Calculations on the reaction NH* → N* + H* (decomposition of an adsorbed fragment; the group's H moves to a surface Ge atom that is bonded to its site) bridging neighbouring atoms of two dimers in one row (Ge and Ge) on Ge(001)-(2×1) with no spectator adsorbates around the reaction site (periodic surface cell, 2.56 nm²) with HSE06-D3(BJ)//r2SCAN+rVV10 (remark: not checked against measurements; the surface rearranged as it relaxed) yield a reaction energy, E(products) − E(reactants) of 1.14 eV.
Calculations on the elementary step HCOOH* → CHOH* + O* on O-covered Ru(10-15) with 8.9 preadsorbed O atoms per nm² (cell cross-section 1.35 nm^2) with optB88-vdW//rev-vdW-DF2 (remark: the same calculation in rev-vdW-DF2 missed its lab check on clean surfaces' barriers; the layer rearranges into a higher form than its reference, and a lower one may exist; the barrier may be too high, as the path starts above the reactants' lowest state; the search may have missed a lower arrangement of the layer) yield a transition-state energy relative to the separately adsorbed products of 0.67 eV.
Calculations on the reaction N-H* + GaMe3 → N-GaMe2* + CH4 (first ligand exchange) on α-cristobalite SiO2(101) surface with 4.9 NH2/nm² (slab area 1.63 nm² per cell) with r2SCAN+rVV10 (remark: the surface is metastable, as it has a lower form) yield a length of the newly formed Ga–N bond in the product of 1.85 angstrom.
Calculations on thermal ALD of Rh on Rh(100) from Rh(CH2CHCHCH2)Cp, then O3 (doses: 10 Pa for 2 s then 100 Pa for 10 s, with 5 s purges) with a mean-field microkinetic model on rev-vdW-DF2 (worse than guessing on published processes) (remark: this model missed its lab check; the precursor already loosens a ligand as it lands; the model has no sink for the precursor's carbon, so any that stays limits growth; saturation is unsure, as dense layers rebuild the surface; self-limited growth) yield a net Rh loading per cycle at T = 200 °C of 2.7 atoms/nm², a net Rh loading per cycle at T = 300 °C of 2.0 atoms/nm² and a net Rh loading per cycle at T = 400 °C of 1.7 atoms/nm².
With r2SCAN ΔSCF on r2SCAN+rVV10 geometries, we obtain for a Si atom (in CH3Cl2Si; bonded to C and 2 Cl, and to O of the surface) of reacted SiMeCl3 (split into CH3Cl2Si (on Hf and O) and Cl (on Hf)) on hydroxylated (-111) surface of monoclinic HfO2 with 2.3 terminal and 2.3 bridging OH groups per nm² (adsorbed at a surface density of 0.76 × 10¹⁴ per cm²) (remark: its lab check passed, but had no case like this; other products may be lower) a BE(Si 2p3/2) relative to E_vac of the surface prior to adsorption (single-line experimental calibration) of 107.52 eV.
Calculations on a Ga atom (bonded to 4 O; 3.10 Å from the defect) at interstitial H (charge -1; as a hydroxyl; nearest metals Ga at 2.4 Å, Ga at 2.6 Å, In at 2.6 Å, Ga at 2.7 Å and In at 3.0 Å) in amorphous oxide of In and Ga in the atomic ratio 1:2 with HSE06 on r2SCAN geometries (remark: such values missed their lab check; a learned potential made the glass; metals trap two of the electrons, and in HSE06 such forms are almost never as stable as charge +1) yield a ⁷¹Ga QCC (C_Q) of 15.8 MHz.
With HSE06 on r2SCAN geometries, we obtain for a Zn atom (bonded to 4 O; 3.75 Å from the defect) at interstitial H (charge -1; as a hydroxyl; nearest metals Zn at 2.3 Å, Zn at 2.3 Å, Ga at 2.4 Å, Zn at 2.4 Å and Zn at 2.6 Å) in amorphous oxide of Ga and Zn in the atomic ratio 1:5 (remark: such values missed their lab check; a learned potential made the glass; it may ionize in a larger cell; metals trap two of the electrons, and in HSE06 such forms are almost never as stable as charge +1; the sign means little, as η is near 1) a nuclear quadrupole coupling constant C_Q of ⁶⁷Zn of -29.8 MHz.
Calculations on the band of the symmetric Si-H stretch of SiH3 bonded to Si (2 modes per cell) at the reacting site after the step Si2H6(g) → SiH3* + SiH3* (at two neighbouring top atoms (bare Si and bare Si)) on H-terminated Si(111) (apart from the reaction site) (supercell cross-section 1.2 nm²) with rev-vdW-DF2 (remark: the product may have lower forms) yield a mean bond distance of the stretching bonds of 1.497 angstrom.
Calculations on a free-standing 1.7 nm thick (10-10) film of cobalt [P63/mmc] (atomic layers: 16, termination: Co (both surfaces), as-cut outer layer spacing: 0.71 Å) with PBEsol yield a DOS at EF of 0.871 states/(eV atom).
Calculations on a freestanding (100)-oriented film of θ-phase Al2O3 (C2/m, 6 cation layers thick) (each face with 1 O swapped for 2 Cl apiece per 33 Å² cell, 2 × 1 lateral supercell, indexing cell 11.8 × 2.9 × 5.6 Å) with one-shot HSE06 on r2SCAN+rVV10 orbitals and geometries (remark: not checked against measurements) yield a surface energy γ (mean of both faces, relative to the crystal and free HCl and H2O at 0 K) of 0.96 J/m², an energy relative to the bulk α (corundum, R-3c) phase and free HCl and H2O at 0 K of 207.6 meV per cation, a relative energy of the source crystal with respect to bulk corundum-type α (R-3c) of 45.1 meV per cation, a substitution energy per O replaced with 2 Cl, relative to the clean slab, with HCl as reactant and H2O as by-product (negative if exothermic) of 0.575 eV and an ionisation energy change ΔIE from the bare film (bulk band-edge reference, two-face average) of 2.55 eV.
With PBEsol ΔSCF on HSE06 geometries, we obtain for a Zn atom (bonded to 3 O at 1.81 to 1.94 Å; 2.4 Å from the defect's centre; 1.7 Å into the amorphous In3GaZn2O8 from the interface) at an O vacancy (charge +2; 0.1 Å into the amorphous HfO2 from the interface) in a stack of bilayer of a-HfO2 on top of a-In3GaZn2O8 (remark: atoms' shifts narrowly missed their lab check; one small model of the interface; includes a wider rearrangement of the stack; atoms move off their sites) a Zn 2p core-level shift with respect to the mean binding energy in the interior of a-In3GaZn2O8 without the defect of 0.99 eV, a zinc 2p chemical shift excluding final-state screening, referred to the average photoemission line inside the amorphous In3GaZn2O8 film without the defect of 1.15 eV and a Zn 2p final-state shift, referenced to the mean peak position in the interior of the pristine amorphous In3GaZn2O8 of -0.16 eV.
Calculations on copper on the silicon site in disilicon dinitride oxide [Cmc21] (μ_tot(q = +1) = 4 μB, μ_tot(q = 0) = 3 μB) with r2SCAN (remark: one charge would lose its carrier to a band; such energies were too low in their lab check) yield a classical (Franck-Condon) emission energy for radiative electron capture at charge +1 of 5.23 eV and a vertical excitation energy from the VBM to the defect level, initial charge state +1 of 0.40 eV.